Simulation summary

Fe3Co2Mn (P4/mmm) was studied in PET-OMat-S (machine-learned potential) (remark: without LO-TO splitting), where its highest zone-center phonon frequency equals 288 cm-1. InGa2P3 (I-4m2, tetragonal) (under +6.75% shear between [100] and [001]) was studied in GFN1-xTB (tight binding), where its energy relative to the unstrained cell equals 15.09 meV/atom and its shear stress equals 3.060 GPa. BaSrTiPbO6 (Pmm2, orthorhombic) was studied in DFT (PBE), where its lattice constant a equals 5.778 Å, its lattice constant b equals 5.807 Å, its lattice constant c equals 4.380 Å, its density equals 6.509 g/cm³ and its mean distance to the nearest neighbour equals 2.115 Å. SrZrAl8 (C2/m, monoclinic) was studied in PET-OMat-S (machine-learned potential), where its lowest optical phonon at the zone centre (negative if imaginary) equals 44.21 cm⁻¹. Within DFT-LDA, ScGe2SbTe5 (P3m1, trigonal) (biaxial ε∥ = -3%, (0001) plane) is found to have a theoretical band gap of 0.19 eV. La2YAl3O9 (Cmmm, orthorhombic) was studied in mBJ (remark: doubtful), where its hole mass (harmonic mean over directions) equals 1.010 m_e. Within DFT (PBEsol), Li2NbBiO6 (R-3, rhombohedral) (under uniaxial strain of +0.75% in the [0001] direction) is found to have a hole mass (harmonic mean over directions) of 2.047 m_e, an energy relative to the unstrained cell of 0.251 meV/atom and a uniaxial stress, positive in tension of 1.111 GPa. CrHfCN (Pm, monoclinic) (lattice fixed to that of CrTiCN) was studied in DFT (PBEsol), where its density of states within about 0.4 eV of the Fermi level equals 0.353 states/eV per atom and its largest spin moment on one atom equals 1.521 μB.